{"compound": "NpSi₃", "space_group": "P4/mmm", "system": "(001) plane strained biaxially by +2.4%, remaining dimensions unchanged", "method": "HSE06", "magnetic moment per atom [μ_B/atom]": 0.0}